Calculated properties

Crystal, Symmetry, Functional, CIELAB lightness, Colour parameter a*, b*, C*
Bi4As3Se, Pm, r2SCAN+rVV10, 90, 0.00, -2, 2